r²SCAN with the gap of HSE06, with independent particles predicts that Mg1 O4 Ru1 in P2/c, no. 13 has a k_film(365 nm) of 1.17 and an index of refraction of the film at 365 nm of 2.61.

DFT (r2SCAN) predicts that Sr3ZnO in Pm-3m has a cell volume per atom of 27.5 Å3/atom.

DFT (r2SCAN) predicts that Br1 La1 Pt1 in P-3m1, no. 164 has a modulus of rigidity of 8 GPa and an elastic modulus of 21 GPa.

DFT (r2SCAN) predicts that the (131) surface of Nb5 Ti1 in Cmmm, no. 65 has a γ_surf of 2.16 J m⁻².

Boltzmann equation in r²SCAN+U gives Hf1 O4 V1 in P2/c, no. 13 (temperature: 300) a mean relative phonon linewidth at room temperature (BTE, r2SCAN+U) of 1.94 % and a coherence fraction κC/κL at room temperature (r2SCAN+U, BTE) of 5.25 %.

r²SCAN's bands fitted to HSE06's (with spin-orbit coupling) predicts that chalcopyrite ZnSiAs2 has an energy gap Eg of the band structure used, at the HSE06+SOC level of 1.70 eV.

r²SCAN+rVV10 predicts that the (103) surface of BeHgSn2As4 in I-42m has a γ_surf of 0.79 J m⁻².

r²SCAN+rVV10 predicts that Bi1 Pd1 Se1 in F-43m, no. 216 has a net magnetization of 0.00 μB per atom.